DFT results

Pt<sub>Mg</sub> in MgO (Fm-3m) (charge +1, spin 1/2, about D4h symmetry) was studied in HSE06, where its total spin population on the Mg atoms equals 0.01 electrons, its total spin population on the O atoms equals 0.38 electrons and its total spin population on the Pt atoms equals 0.61 electrons.